Computed values

[r2SCAN] Sr₅V₂N₆ in #15: band gap pressure coefficient = 27.1 meV/GPa, computed hydrostatic deformation potential of the gap (dE_g/dlnV) = -2.28 eV, computed volume deformation potential of the minimum direct band gap = -2.49 eV, K = 84.2 GPa
[r2SCAN] Gd(HF)(BF₄)₂F in #11: band gap pressure coefficient = 103 meV/GPa, computed hydrostatic deformation potential of the gap (dE_g/dlnV) = -4.99 eV, computed volume deformation potential of the minimum direct band gap = -4.99 eV, logarithmic volume derivative of the magnetic moment = 0.00, K = 48.5 GPa
[r2SCAN] K₃Ta₃O₆(BO₃)₂ in #189: band gap pressure coefficient = 20.5 meV/GPa, computed hydrostatic deformation potential of the gap (dE_g/dlnV) = -3.39 eV, K = 166 GPa
[r2SCAN+rVV10] C₉H₁₁MnN₉O₂ in #15: band gap pressure coefficient = -36.3 meV/GPa, computed hydrostatic deformation potential of the gap (dE_g/dlnV) = 0.62 eV, computed volume deformation potential of the minimum direct band gap = 0.56 eV, logarithmic volume derivative of the magnetic moment = -0.01, K = 17.2 GPa
[r2SCAN+rVV10] SeS in C2: band gap pressure coefficient = 91.0 meV/GPa, computed hydrostatic deformation potential of the gap (dE_g/dlnV) = -1.00 eV, K = 11.0 GPa
[r2SCAN] Ca₅Ge₂P₆ in #55: band gap pressure coefficient = 12.9 meV/GPa, computed hydrostatic deformation potential of the gap (dE_g/dlnV) = -0.72 eV, computed volume deformation potential of the minimum direct band gap = -0.79 eV, K = 55.7 GPa
[r2SCAN] ordered Mg₀.₂₅Zn₀.₇₅Se in #215: band gap pressure coefficient = 69.0 meV/GPa, computed hydrostatic deformation potential of the gap (dE_g/dlnV) = -4.18 eV, computed volume deformation potential of the minimum direct band gap = -4.18 eV, K = 60.6 GPa
[r2SCAN] Ba₂BiScO₆ in #225: band gap pressure coefficient = 55.8 meV/GPa, computed hydrostatic deformation potential of the gap (dE_g/dlnV) = -7.69 eV, computed volume deformation potential of the minimum direct band gap = -7.73 eV, K = 138 GPa
[r2SCAN] alluaudite-like Na₃In₂(PO₄)₃: band gap pressure coefficient = 76.5 meV/GPa, computed hydrostatic deformation potential of the gap (dE_g/dlnV) = -6.73 eV, K = 88.0 GPa
[r2SCAN] Cu₃VTeS₃ in #160: band gap pressure coefficient = 1.9 meV/GPa, computed hydrostatic deformation potential of the gap (dE_g/dlnV) = -0.08 eV, computed volume deformation potential of the minimum direct band gap = -0.66 eV, K = 44.9 GPa
[r2SCAN] RbClO₂ in #63: band gap pressure coefficient = -70.2 meV/GPa, computed hydrostatic deformation potential of the gap (dE_g/dlnV) = 1.35 eV, computed volume deformation potential of the minimum direct band gap = -0.02 eV, K = 19.2 GPa
[r2SCAN+U] SrVF5 in P21/c: band gap pressure coefficient = -13.5 meV/GPa, computed hydrostatic deformation potential of the gap (dE_g/dlnV) = 0.87 eV, computed volume deformation potential of the minimum direct band gap = 0.82 eV, logarithmic volume derivative of the magnetic moment = 0.00, K = 64.3 GPa
[r2SCAN] Ca₃Si₂As₄ in #15: band gap pressure coefficient = -51.7 meV/GPa, computed hydrostatic deformation potential of the gap (dE_g/dlnV) = 2.67 eV, computed volume deformation potential of the minimum direct band gap = 2.67 eV, K = 51.6 GPa
[r2SCAN+rVV10] Ge₂OF₂ in #12: band gap pressure coefficient = -187 meV/GPa, computed hydrostatic deformation potential of the gap (dE_g/dlnV) = 3.47 eV, computed volume deformation potential of the minimum direct band gap = 1.89 eV, K = 18.6 GPa
[r2SCAN] hexagonal La(OH)₃: band gap pressure coefficient = 46.7 meV/GPa, computed hydrostatic deformation potential of the gap (dE_g/dlnV) = -2.88 eV, computed volume deformation potential of the minimum direct band gap = -2.88 eV, K = 61.7 GPa
[r2SCAN+U] LaCr(AsO4)2 in P-3m1: band gap pressure coefficient = 15.4 meV/GPa, computed hydrostatic deformation potential of the gap (dE_g/dlnV) = -1.74 eV, computed volume deformation potential of the minimum direct band gap = -1.75 eV, logarithmic volume derivative of the magnetic moment = 0.14, K = 113 GPa
[r2SCAN] Nd2TeO6 in P212121 (remark: 4f levels left out): band gap pressure coefficient = 42.9 meV/GPa, computed hydrostatic deformation potential of the gap (dE_g/dlnV) = -5.51 eV, computed volume deformation potential of the minimum direct band gap = -5.82 eV, K = 128 GPa
[r2SCAN] Ag₂PO₄ in #2: band gap pressure coefficient = 1.8 meV/GPa, computed hydrostatic deformation potential of the gap (dE_g/dlnV) = -0.09 eV, computed volume deformation potential of the minimum direct band gap = -0.32 eV, logarithmic volume derivative of the magnetic moment = 0.50, K = 51.5 GPa
[r2SCAN+rVV10] C12H16Cl4N2Pd in C2/m: band gap pressure coefficient = -9.2 meV/GPa, computed hydrostatic deformation potential of the gap (dE_g/dlnV) = 0.12 eV, computed volume deformation potential of the minimum direct band gap = 0.13 eV, K = 13.0 GPa
[r2SCAN] GeIrSe in #4: band gap pressure coefficient = 4.4 meV/GPa, computed hydrostatic deformation potential of the gap (dE_g/dlnV) = -0.65 eV, computed volume deformation potential of the minimum direct band gap = -2.31 eV, K = 147 GPa
[r2SCAN] Cs₃Sn₂(SO₄)₂Cl₃ in #12: band gap pressure coefficient = -79.6 meV/GPa, computed hydrostatic deformation potential of the gap (dE_g/dlnV) = 1.49 eV, computed volume deformation potential of the minimum direct band gap = 1.49 eV, K = 18.8 GPa
[r2SCAN] Li2CaTa2O7 in I4/mmm: band gap pressure coefficient = 5.1 meV/GPa, computed hydrostatic deformation potential of the gap (dE_g/dlnV) = -0.51 eV, computed volume deformation potential of the minimum direct band gap = 0.45 eV, K = 100 GPa
[r2SCAN+rVV10] antifluorite K2PtCl6 in Fm-3m: band gap pressure coefficient = -87.3 meV/GPa, computed hydrostatic deformation potential of the gap (dE_g/dlnV) = 1.90 eV, computed volume deformation potential of the minimum direct band gap = 1.90 eV, K = 21.7 GPa
[r2SCAN+rVV10] BaAu2SiTe4 in I222: band gap pressure coefficient = -233 meV/GPa, computed hydrostatic deformation potential of the gap (dE_g/dlnV) = 6.13 eV, computed volume deformation potential of the minimum direct band gap = 6.13 eV, K = 26.3 GPa